F on O's site in amorphous InGaZnO4, at an O site originally bonded to Ga at 1.84 Å, Ga at 1.88 Å, Zn at 2.03 Å
functional: DD-PBE0
remark: a learned potential made the glass; not checked against measurements; one site in one model
energy change on filling the oxygen vacancy from ½F2 (charge 0 before and +1 after, Fermi level at the conduction band edge, negative if favourable): -3.75 eV
energy change on filling the oxygen vacancy from ½F2 (charge +2 before and +1 after, Fermi level at the conduction band edge, negative if favourable): -4.68 eV

adlayer of dmap on Al/Ni-terminated NiAl(110), 1.64 nm² cell, dmap: 1-dimethylamino-2-propoxide
functional: r2SCAN+rVV10//rev-vdW-DF2
remark: not checked against measurements; the surface itself rearranges; at best metastable in rev-vdW-DF2; a forced packing, past saturation
mean energy of formation per adspecies at a surface density of 4.9 nm⁻², relative to CH4, H2O, NH3 and H2 gases: 4.82 eV

cubic gallium monophosphide, O dopant on a P site, net spin 1 μB at charge 0 and 0 μB at charge -1
functional: DD-r2SCAN
remark: one vibration describes it poorly; such values missed their lab check
Huang–Rhys factor on the q = 0 potential energy surface, starting from the q = -1 structure: 72
energy of the effective phonon mode at charge 0, 1D configuration coordinate for the 0/-1 transition: 14 meV
Huang–Rhys factor on the q = -1 potential energy surface, starting from the q = 0 structure: 25
energy of the effective phonon mode at charge -1, 1D configuration coordinate for the 0/-1 transition: 18 meV
emission FWHM at 0 K for hole capture in charge state -1: 0.21 eV

N(Ga)2(Al) dangling-bond defect near the interfaces of Si3N4 with the polar faces of Al0.25Ga0.75N, 1.1 Å into the Al0.25Ga0.75N from interface 2, the N face, (000-1), of Al0.25Ga0.75N against Si3N4
functional: DFT-HSE06
remark: one site in one model; this method failed its lab check on Si and SiC
thermodynamic charge-state transition energy (0/-1) from the valence band top of Al0.25Ga0.75N: 1.52 eV
(0/-1) charge transition level below the CBM of Al0.25Ga0.75N: 2.20 eV
(0/-1) charge transition level above the VBM of amorphous Si3N4: 1.04 eV
trap level (0/-1) below EC of a-Si3N4: 3.40 eV

one Ni atom on free-standing monolayer 1H-MoS2 with two neighbouring S vacancies in the upper face
functional: r2SCAN+rVV10
remark: this method missed its lab check
binding energy at the most stable site, relative to the free atom (positive = bound): 4.17 eV
energy of the Ni atom at its global minimum site, bulk Ni as reference: 0.68 eV
most favourable site energy, adatom on the perfect sheet taken as zero: -0.89 eV

α-quartz SiO2 [P3221], Al on Si's site next to Al on Si's site, charge -1, spin 1/2, about C1 symmetry, nucleus: Al with 4 O at 1.70 to 1.81 Å, part of the defect, 1.81 Å from the atom with the most spin
functional: DFT-HSE06
remark: the isotropic part lacks core polarization
aluminum-27 A-tensor principal value closest to zero: -23.9 MHz
aluminum-27 A-tensor principal value ranked second by magnitude: -27.6 MHz
largest-magnitude principal component of A(²⁷Al): -27.8 MHz

ZnO (zinc monoxide) [P6_3mc, #186], (11-20) PSF, with a shift of 1/2[1-101]
functional: DFT-r2SCAN
expansion normal to the fault plane: 0.215 angstrom

decomposition of surface-bound CH3NH to surface-bound CH2NH and hydrogen adatom on W(110)
functional: harmonic transition-state theory on RPBE//rev-vdW-DF2
200 °C forward rate constant, log10(k/s⁻¹): 5.9
300 °C forward rate constant, log10(k/s⁻¹): 7.0
400 °C forward rate constant, log10(k/s⁻¹): 7.9
300 °C reverse rate constant per site at unit coverages, log10(k/s⁻¹): 1.8

β-Si3N4(0001) with 6.0 NH2/nm² and 6.0 NH/nm², band of the C-H stretch of CH3 bonded to N (the highest in wavenumber of 3 such; one mode per cell) at the reacting site after the step N-H* + SiMe2(NMe2)2 → N-SiMe(NMe2)2* + CH4, 1.5 nm² cell
functional: DFT-PBEsol
remark: the product may have lower forms
average length of the stretching bonds: 1.101 angstrom

SiHI(ads) → SiI(ads) + H(ads) on Si-terminated NiSi2(111)
functional: RPBE//rev-vdW-DF2
activation energy from the adsorbed reactant: 0.23 eV

AlMe2Cl adsorbed on bare α-Al2O3(0001), coverage 0.73 per nm², intact
functional: r2SCAN+rVV10
d_min(Cl_ads-Al_surf): 2.26 angstrom
d_min(C_ads-Al_surf): 2.11 angstrom
d_min(Al_ads-O_surf): 1.86 angstrom
largest change in aluminum-chlorine bond length on adsorption: 0.349 angstrom
largest change in aluminum-carbon bond length on adsorption: 0.282 angstrom
largest change in carbon-hydrogen bond length on adsorption: 0.023 angstrom

La on the Hf sublattice at the 180° domain boundary on (010) in polar orthorhombic HfO2 (Pca2_1, No. 29), with the tetragonal pattern kept and the polar layers in register, charge -1, defect at (0, 0, 0) of the non-polar parent's cell, one defect per 53 Å² of wall
functional: LDA on r2SCAN+rVV10 geometries
remark: not checked against measurements; uncorrected for its images' field, which can attract the wall
Eb to the domain wall (positive if attractive): 0.290 eV
absolute domain-to-domain energy difference of the defect: 0.001 eV

hydroxylated (-111) surface of monoclinic ZrO2, with 4.5 bridging OH groups per nm², reaction [C5H13O2Si]* + HfCl4 → Cl* + [C5H13O2Si]HfCl3* at a full inhibitor layer of trimethoxy(propyl)silane (bound by Si(nPr)(OMe)3 + H* → SiC5H13O2* + CH4O; 2.3 per nm²), less one molecule per cell,, 1.33 nm² cell
functional: ωB97M-V//r2SCAN+rVV10
remark: not checked against measurements
ETS − E(separated reactants): -0.24 eV
Ea from the adsorbed state: 3.28 eV

amorphous Ga-Zn oxide (Ga:Zn = 1:2), Ga atom (bonded to 4 O; 3.62 Å from the defect) at an O vacancy holding one H (charge +1; as H on metal; the missing O was bonded to 2 Ga and 2 Zn; nearest metals Ga at 1.7 Å, Zn at 2.5 Å, Zn at 2.7 Å, Zn at 3.4 Å and Ga at 3.6 Å)
functional: DFT-r2SCAN
remark: such values missed their lab check; a learned potential made the glass; includes a lasting rearrangement of the glass
⁷¹Ga NMR quadrupolar coupling parameter C_Q: -8.8 MHz
EFG asymmetry parameter η: 0.52

amorphous 5:1:3 indium-gallium-zinc oxide, O atom (neighbours Zn at 1.92 Å (which has 4 O), In at 2.12 Å (6 O), In at 2.17 Å (6 O); 2.61 Å from the defect) at interstitial H (charge -1; as H on metal; nearest metals Zn at 1.7 Å, In at 1.7 Å, Zn at 2.5 Å, In at 3.1 Å and In at 3.3 Å)
functional: DFT-r2SCAN
remark: not checked against measurements; a learned potential made the glass; usually not the lowest form at this charge; without the cell's charged background, about 0.2 eV higher per unit of positive charge; with the core hole its sign may differ
ΔEB(O 1s, initial state) with respect to the pristine-film O average: -0.79 eV
initial-state O 1s core-level binding energy shift relative to the same atom in the defect-free structure: -1.06 eV

non-crystalline Ga2O3, O atom (bonded to 3 Ga at 1.82 to 1.89 Å), defect-free, quenched sample 4
functional: LAK on r2SCAN geometries
remark: such values missed their lab check; a learned potential made the glass
¹⁷O quadrupole coupling constant (C_Q): 4.65 MHz